Calculated properties

Crystal; Space group; System; Method; Remark; Result
Fe₅Pt₃PdNi; P4mm; -; SevenNet-l3i5 (machine-learned potential); -; heat of formation -0.16 eV atom⁻¹
CdInPSe; R3m; -; r²SCAN; -; bulk modulus B0 60 GPa
CaZn₂Si₂; I4/mmm; substitutional Al on the Si site (Al(Si)), substituted fraction x = 1/10; r²SCAN; -; electronic density of states near the Fermi level (within about 0.4 eV) 0.174 states/eV per atom
Sr2Ca6IrPd; Fm-3m; neutral Sr vacancy, 30-atom cell; r²SCAN; -; electronic density of states near the Fermi level (within about 0.4 eV) 0.686 states/eV per atom
Sc₂VInN; P4/mmm; neutral missing N atom (Va(N)), 30-atom supercell, referenced to the pure elements; PBEsol; -; ΔEf 4.73 eV
Mg₂Ir₃Sb; -; slab cut parallel to the (10-10) plane, approximately 8 Å thick, indexed in the ordered unit cell, with Cd on the outermost Mg sites; optB88-vdW; -; electronic density of states near the Fermi level (within about 0.2 eV) 0.630 states/eV per atom
ThNiAl; P-62m; (10-10) surface plane, 6.0 Å thick layer; rVV10; -; electronic density of states near the Fermi level (within about 0.2 eV) 0.857 states/eV per atom
TaNb₃AsP₃; Cm; neutral As-on-P antisite (As(P)) (site 6 of 6), 32 atoms per supercell; r²SCAN; -; "average outward movement of the atoms coordinating the defect site 0.045 Å; max. displacement of host atoms 0.049 Å"
ScIrGa₂; P2₁/m; -; PET-OMAD-S (machine-learned potential); -; heat of formation -0.74 eV atom⁻¹
HfSnS3Te; P3m1; As substituting for S (site 2 of 3), 1 in 12; r2SCAN+D3(BJ)+SOC; -; electronic density of states near the Fermi level (within about 0.4 eV) 0.219 states/eV per atom
RbMo₃Se₃; P6₃/m; (0001) surface plane, 11.2 Å thick layer; r2SCAN+D3(BJ)-ATM; -; surface energy γ 1.04 J/m2
HfMoN₂; Pnma; (100) surface plane, 13.6 Å thick layer; BLYP; -; WF 3.74 eV
ZnSnAsSb; Cc; substitutional Pb on the Sn site (Pb(Sn)), substituted fraction x = 1/8; vdW-DF-cx; doubtful: it includes the strain energy of another functional's geometry; energy of substitution 0.55 eV
Ba2CuGe3; Fmmm; neutral Ba vacancy (next to 2 Cu and 10 Ge), 24-atom cell; r²SCAN; -; electronic density of states near the Fermi level (within about 0.4 eV) 0.397 states/eV per atom
MgCuAs; P3m1; (11-20) surface plane, 4.1 Å thick layer; HSE12s; -; calculated smallest valence-to-conduction band gap at the same k-point 1.270 eV
Zn₆SSe₅; Pmm2; neutral missing Se atom (v(Se)) (site 3 of 3), 24-atom supercell, referenced to the pure elements; r²SCAN; -; ΔEf 3.98 eV
TaPt₉Cu₂; P4/mmm; substitutional Mo on the Ta site (Mo(Ta)), substituted fraction x = 1/4; rev-vdW-DF2; doubtful: it includes the strain energy of another functional's geometry; energy of substitution 1.96 eV
Cu2InGaO4; Imm2; Ge substituting for In, 1 in 4; vdW-DF-C09; -; "calculated largest energy gap near the Fermi level 0.240 eV; calculated electronic gap between occupied and empty levels 0.000 eV"
SnSi₆C₄Ge₃; P1; substitutional In on the Si site (In(Si)) (site 1 of 6), substituted fraction x = 1/18; r²SCAN; -; electronic density of states near the Fermi level (within about 0.4 eV) 0.096 states/eV per atom
ordered Ta₀.₇₅Nb₀.₂₅Co₂; P-4m2; neutral missing Ta atom (v(Ta)) (next to 12 Co and 4 Ta), 24-atom supercell, referenced to the pure elements; PET-OMat-S (machine-learned potential); -; ΔEf 2.54 eV
Pt4S4Se3Te; Pm; neutral Pt vacancy (site 3 of 4), 24-atom cell; HISS; -; electronic density of states near the Fermi level (within about 0.4 eV) 0.116 states/eV per atom
Zr₅TiZn₆; Cmmm; (010) surface plane, 6.9 Å thick layer; r2SCAN+rVV10; doubtful; electronic density of states near the Fermi level (within about 0.2 eV) 0.845 states/eV per atom
Na₄MgSi₂Se₆; C2; neutral Se-on-Na antisite (Se(Na)) (site 1 of 4), 26 atoms per supercell; TM; -; "total magnetization of the cell 1 Bohr magnetons; largest atomic spin magnetic moment 0.379 Bohr magnetons"
NbTe5; Cmcm; Sb substituting for Nb, 1 in 6; optB88-vdW; -; electronic density of states near the Fermi level (within about 0.4 eV) 0.426 states/eV per atom
La6Co2N; C2/m; (110) surface, 3.7 Å film; r2SCAN+rVV10+SOC; -; electronic density of states near the Fermi level (within about 0.2 eV) 1.015 states/eV per atom
bcc vanadium metal; -; (111) surface plane, 3.4 Å thick layer; PBEsol; -; electronic density of states near the Fermi level (within about 0.2 eV) 1.293 states/eV per atom
RaFAt; P4/nmm; -; r2SCAN+rVV10+SOC; doubtful; mh* (harmonic average over directions) 0.547 m_0
Ti₃Ru₄Al; -; slab cut parallel to the (100) plane, film thickness ~9 Å, {110}-oriented with respect to the parent cubic axes; r²SCAN; -; calculated bandgap 0.00 eV
Ba₂ZnSi₂O₇; C2/c; -; HSE06; -; "unit-cell edge length a 8.451 Å; cell parameter along the b axis 10.75 Å; c lattice constant 8.465 Å; lattice angle β of the conventional cell 110.9 degrees"
RuPb2; I4/mcm; -; OFR2; -; electronic density of states near the Fermi level (within about 0.4 eV) 0.856 states/eV per atom
RhAuIn₄; P4/mmm; (101) surface plane, 3.7 Å thick layer; HSEsol; doubtful; WF 4.01 eV
Ir₂AuZn₃; P2/m; -; HISS; -; V/N 14.0 Å3/atom